First-principles data

Compound & Case & Method & Remark & Result \\
\hline
β-Si$_{3}$N$_{4}$(0001) (6.0 NH$_{2}$/nm², 6.0 NH/nm²) & N atom (in a molecule with no bond to the surface; bonded to H, N and C; donating an H bond to N) of intact adsorbed benzotriazole, coverage 0.67 per nm² & HSE06 ΔSCF on r²SCAN+rVV10 geometries & its lab check passed, but had no case like this & N 1s BE (vs. E$_{vac}$ of the adsorbate-free surface, one-point calibration to experiment) 404.73 eV; N 1s core-level shift with respect to the substrate line 4.30 eV \\
HfO$_{2}$(001) (monoclinic, aminated, 3.8 bridging NH$_{2}$ + 3.8 bridging OH per nm²) & surface N atom (bonded to 2 H and Hf, and to O of the adsorbate; 0.6 Å above the adsorbate-free surface's top heavy atom) beside adsorbed atomic O, coverage 0.95 per nm² & HSE06 ΔSCF on r²SCAN+rVV10 geometries & its lab check passed, but had no case like this; the surface is metastable, as it has a lower form; at best metastable, as a reacted form is lower; a bond of the surface opens & N 1s BE (vs. E$_{vac}$ of the adsorbate-free surface, one-point calibration to experiment) 405.34 eV \\
pristine GaN(10-10) & surface N atom (bonded to 3 Ga, and to Pt of the adsorbate; 0.1 Å above the adsorbate-free surface's top heavy atom) beside reacted Pt(MeCp)Me3 (split into C8H13Pt (on Ga and N) and CH3 (on Ga)), coverage 1.01 per nm² & PBEsol ΔSCF on r²SCAN+rVV10 geometries & its lab check passed, but had no case like this; other products may be lower & N 1s BE (vs. E$_{vac}$ of the adsorbate-free surface, one-point calibration to experiment) 401.63 eV; N 1s core-level shift with respect to the substrate line -0.45 eV \\